alpha-tungsten diphosphide, +3.6% shear, axes [100] and [010] | hybrid DFT (HSE06) | DOS within ~0.2 eV of EF 0.184 states/eV per atom
LaLiBi₂ [P4/nmm, No. 129] | hybrid DFT (HSE06) | volume 28.1 Å^3/atom